Calculated properties

1. monoclinic hafnium dioxide, S–Cu complex (S_O–Cu_i), charge -1, on the O site with 3 Hf at 2.04 to 2.14 Å, atom: Cu with 3 O at 1.97 to 2.42 Å, 1 S at 2.49 Å and 5 Hf at 2.63 to 2.84 Å, part of the defect: DFT-r2SCAN Bader charge of Cu (ground state) -0.09 e
2. single Mg adatom on Si(100)-(2×1), with one OH and one H on each dimer, and every OH on the same side of the row: transition-state theory on r²SCAN+rVV10 (remark: this method missed its lab check on barriers; the adatom is only metastable, as it can react with the surface; the search for paths was incomplete; may depend on the cell and k-mesh; the prefactor is assumed, and may be tenfold off) rate per path of hopping in the second easiest direction (25 °C) 0.55 s⁻¹, rate per path of hopping in the second easiest direction (100 °C) 290 s⁻¹, rate per path of hopping in the second easiest direction (250 °C) 400000 s⁻¹, rate per path of hopping in the second easiest direction (400 °C) 2.3e+07 s⁻¹